Computed values

With r2SCAN, we obtain for NbGa in Cmcm (-0.5% biaxial strain in the (010) plane) (remark: doubtful: the average over energy may be far from the value at the Fermi level itself, and can even change the other way) a density of states within about 0.2 eV of the Fermi level of 0.244 states/eV per atom. Calculations on Nb2Ru in P-3m1 with MS0 yield a density of states within about 0.2 eV of the Fermi level of 0.417 states/eV per atom. Calculations on Y3InN in No. 221 with HSE06 yield a density of states within about 0.2 eV of the Fermi level of 0.352 states/eV per atom, a shear modulus (Hill average) of 71.63 GPa, a Young's modulus (Hill average) of 170.7 GPa, an elastic constant C11 of 186.7 GPa, an elastic constant C12 of 45.17 GPa and an elastic constant C44 of 72.23 GPa. With GFN1-xTB (tight binding), we obtain for TiSe3 (titanium triselenide) in No. 11 (+3.6% shear, axes [010] and [100]) (remark: doubtful) a density of states within about 0.2 eV of the Fermi level of 0.227 states/eV per atom, an energy relative to the unstrained cell of 1.425 meV/atom and a shear stress of 0.663 GPa. Calculations on TaWMo2N4 in No. 164 with HSE06 yield a density of states within about 0.2 eV of the Fermi level of 0.274 states/eV per atom. Calculations on VWRh6 in No. 123 with SCAN+rVV10 yield a density of states within about 0.2 eV of the Fermi level of 0.581 states/eV per atom. Calculations on SnGe in No. 187 with LDA yield a density of states within about 0.2 eV of the Fermi level of 0.035 states/eV per atom. Calculations on CaScSe2 in P4/mmm with PBEsol yield a density of states within about 0.2 eV of the Fermi level of 0.405 states/eV per atom, a mean Fermi velocity of 5.760 10⁵ m/s, a shear modulus (Hill average) of 44.20 GPa, a Young's modulus (Hill average) of 109.2 GPa, an elastic constant C11 of 122.8 GPa and an elastic constant C12 of 66.84 GPa. With PBEsol, we obtain for SrMgCu2Ge2 in No. 164 a density of states within about 0.2 eV of the Fermi level of 0.402 states/eV per atom, a shear modulus (Hill average) of 45.63 GPa, a Young's modulus (Hill average) of 112.7 GPa, an elastic constant C11 of 164.9 GPa, an elastic constant C12 of 45.75 GPa and an elastic constant C13 of 35.08 GPa. With optB86b-vdW, we obtain for MoAg2Cu in No. 139 (lattice parameters set to MoRh2Cu values) a density of states within about 0.2 eV of the Fermi level of 0.905 states/eV per atom and a mean Fermi velocity of 2.396 10⁵ m/s. Calculations on LuCuAl in No. 194 with r2SCAN yield a density of states within about 0.2 eV of the Fermi level of 0.496 states/eV per atom, a Drude plasma energy (mean over directions) of 5.706 eV, a Drude plasma energy (in the basal plane) of 4.746 eV, a Drude plasma energy (along c) of 7.256 eV, a resistivity times mean free path, ρλ (mean over directions) of 10.86 10⁻¹⁶ Ω m² and a resistivity times mean free path, ρλ (in the basal plane) of 15.28 10⁻¹⁶ Ω m². With mBEEF, we obtain for Zr2Ag3 in No. 129 ((100) biaxial strain, ε = +2%) a density of states within about 0.2 eV of the Fermi level of 0.559 states/eV per atom.